{"formula": "diamond cubic silicon", "sg": "No. 227", "case": "rhodium at an interstitial site (Rh_i), charge +1, spin 1, about Td symmetry, nucleus: Si with 4 Si at 2.36 Å, 6.08 Å from the atom with the most spin, mean of 24 alike", "xc": "HSE06", "net spin within the atom's Voronoi cell [electrons]": 0.005, "spin-up minus spin-down p occupation in the atom's PAW sphere [electrons]": 0.002}
{"formula": "β-gallium(III) oxide", "case": "rhenium-on-gallium substitution (ReGa), charge +2, spin 1, on the Ga site with 6 O at a mean 2.00 Å, about C1 symmetry, nucleus: Re with 6 O at 1.88 to 2.05 Å, part of the defect and with the most spin", "xc": "HSE06", "net spin within the atom's Voronoi cell [electrons]": 1.506, "s-orbital spin population in the atom's PAW sphere [electrons]": 0.017, "spin-up minus spin-down p occupation in the atom's PAW sphere [electrons]": 0.014, "Nd↑ − Nd↓ in the atom's PAW sphere [electrons]": 1.560}
{"formula": "diamond-cubic germanium", "case": "substitutional chromium dopant (CrGe), at the measured lattice, charge 0, spin 1, about Td symmetry, nucleus: Ge with 3 Ge at 2.45 Å and 1 Cr at 2.48 Å, 2.48 Å from the atom with the most spin, mean of 4 alike", "xc": "PBEsol on HSE06 geometries", "remark": "may be spin-contaminated", "net spin within the atom's Voronoi cell [electrons]": -0.087}
{"formula": "monoclinic zirconium dioxide", "case": "selenium-on-oxygen substitution (SeO), charge -1, spin 1/2, on the O site with 3 Zr at a mean 2.09 Å, about C1 symmetry, nucleus: Zr with 7 O at 2.06 to 2.31 Å, 5.59 Å from the atom with the most spin", "xc": "DD-PBE0 on HSE06 geometries", "net spin within the atom's Voronoi cell [electrons]": 0.005}
{"formula": "Si2N2O", "sg": "Cmc21", "case": "C on N's site next to P on Si's site, charge +1, spin 1/2, about C1 symmetry, nucleus: Si with 1 O at 1.69 Å and 3 N at 1.71 Å, 4.29 Å from the atom with the most spin", "xc": "r2SCAN on HSE06 geometries", "net spin within the atom's Voronoi cell [electrons]": 0.002}
{"formula": "rutile SnO2", "sg": "P42/mnm", "case": "Ga on Sn's site next to a vacancy of O, charge +2, spin 1/2, about Cs symmetry, nucleus: Sn with 6 O at 2.04 to 2.10 Å, 4.85 Å from the atom with the most spin, mean of 2 alike", "xc": "r2SCAN on HSE06 geometries", "net spin within the atom's Voronoi cell [electrons]": 0.000}
{"formula": "monoclinic hafnia", "sg": "No. 14", "case": "defect pair of a zirconium-on-hafnium substitution and a zirconium-on-hafnium substitution (ZrHf–ZrHf), charge -1, spin 1/2, about C1 symmetry, nucleus: Zr with 7 O at 2.10 to 2.27 Å, part of the defect, 3.29 Å from the atom with the most spin", "xc": "DD-PBE0 on HSE06 geometries", "net spin within the atom's Voronoi cell [electrons]": 0.236}
{"formula": "bixbyite In2O3", "sg": "Ia-3", "case": "C on O's site next to Ga on In's site, charge +3, spin 1/2, on the In site with 6 O at a mean 2.19 Å, about C1 symmetry, nucleus: C with 2 O at 1.27 Å and 1 Ga at 1.91 Å, part of the defect, 4.35 Å from the atom with the most spin", "xc": "r2SCAN on HSE06 geometries", "remark": "probably depends on the cell's size", "net spin within the atom's Voronoi cell [electrons]": 0.025}
{"formula": "hexagonal lanthana", "sg": "No. 164", "case": "defect pair of hydrogen at an interstitial site and a zirconium-on-lanthanum substitution (H_i–Zr_La), charge +1, spin 1/2, about C1 symmetry, nucleus: La with 7 O at 2.33 to 2.87 Å and 1 H at 2.69 Å, 2.69 Å from the atom with the most spin", "xc": "HSE06", "remark": "this charge is never the stable one", "net spin within the atom's Voronoi cell [electrons]": 0.031, "s-orbital spin population in the atom's PAW sphere [electrons]": 0.001, "spin-up minus spin-down p occupation in the atom's PAW sphere [electrons]": 0.003, "Nd↑ − Nd↓ in the atom's PAW sphere [electrons]": 0.014, "f-orbital spin population in the atom's PAW sphere [electrons]": 0.005}
{"formula": "HfZrO4", "sg": "Pc", "case": "La on Hf's site next to Si on Hf's site, polar orthorhombic phase, Hf and Zr in alternate (001) planes, charge 0, spin 1/2, about C1 symmetry, nucleus: Hf with 7 O at 2.07 to 2.20 Å, 2.14 Å from the atom with the most spin", "xc": "PBEsol on HSE06 geometries", "remark": "a lower, rearranged state exists", "net spin within the atom's Voronoi cell [electrons]": -0.007}
{"formula": "3C-silicon carbide", "case": "iridium-on-silicon substitution (IrSi), 3C polytype, charge 0, spin 1/2, about Cs symmetry, nucleus: Ir with 4 C at 1.99 to 2.00 Å, part of the defect and with the most spin", "xc": "r2SCAN on HSE06 geometries", "remark": "probably depends on the cell's size", "net spin within the atom's Voronoi cell [electrons]": 0.183}
{"formula": "cubic diamond (carbon)", "case": "beryllium-vacancy complex (VC–BeC), charge -2, spin 1, about C3v symmetry, nucleus: C with 4 C at 1.54 Å, 2.46 Å from the atom with the most spin, mean of 6 alike", "xc": "r2SCAN on HSE06 geometries", "net spin within the atom's Voronoi cell [electrons]": 0.028}